Calculated properties

BaSrCa2N8 [P2, no. 3]
functional: GGA-PBEsol
volume: 14.4 Å³ per atom

ZrPt5Sb [P4/mmm, no. 123]
functional: HSE06
volume: 17.5 Å³ per atom

InB3Sb2As2 [Amm2]
functional: GGA-PBEsol
volume: 19.0 Å³ per atom

CsRbNaAlH6 [F-43m, no. 216], -0.5% biaxial strain in the (001) plane
functional: LDA
volume: 13.7 Å³ per atom

Pd8Zn [I4/mmm]
functional: PET-MAD-S 1.6 (machine-learned potential)
volume: 14.7 Å³ per atom

WPt5 [P-62m], +1% uniaxial strain along [1-100]
functional: SevenNet-0 (machine-learned potential)
volume: 15.7 Å³ per atom

Cs2Pb2O3 [R-3m, no. 166]
functional: MACE-MPA-0 (machine-learned potential)
volume: 29.6 Å³ per atom

Hf2PtAl3 [Cmmm, no. 65]
functional: PET-OMat-S (machine-learned potential)
volume: 17.4 Å³ per atom

VW [Pm-3m]
functional: OFR2
volume: 14.3 Å³ per atom

Li3AgBr4 [I-42m, no. 121]
functional: GGA-PBEsol
volume: 25.5 Å³ per atom

SiBiSe3 [R-3]
functional: HSE06+D3(BJ)
volume: 25.7 Å³ per atom

HgCd3O4 [Pmmm], +3% uniaxial strain along [010]
functional: LDA
volume: 13.1 Å³ per atom

CsTlK2I4 [P2/m, no. 10]
functional: SevenNet-l3i5 (machine-learned potential)
volume: 49.4 Å³ per atom

Pd2AuSn [Fm-3m, no. 225]
functional: LAK
volume: 18.1 Å³ per atom

ordered Sc0.5Ga0.5N [P3m1, no. 156], -4.5% uniaxial strain along [1-100]
functional: HSE06
volume: 12.7 Å³ per atom

Cu2AlSi2 [P-3m1]
functional: r²SCAN
volume: 14.6 Å³ per atom

MoSTe [P-6m2, no. 187]
functional: r²SCAN+rVV10
volume: 21.5 Å³ per atom

SrPdO3 [C2/m, no. 12], +1% biaxial strain in the (010) plane
functional: PET-OMAD-S (machine-learned potential)
volume: 13.5 Å³ per atom

Ga5Al2As4Sb3 [R3m], -1.5% biaxial strain in the (10-10) plane
functional: GAM
volume: 26.9 Å³ per atom

Pd2CuIn [I4/mmm, no. 139]
functional: optB88-vdW
volume: 15.7 Å³ per atom

NaTaN2 [R-3m]
functional: LDA
volume: 11.4 Å³ per atom

Ta5Rh [P4/mmm, no. 123]
functional: r²SCAN+rVV10
volume: 17.1 Å³ per atom

Pb4Sn2SeSTe4 [Cm, no. 8]
functional: SG4
volume: 30.0 Å³ per atom

SrIr2Zn [R-3m, no. 166]
functional: vdW-DF-cx
volume: 22.0 Å³ per atom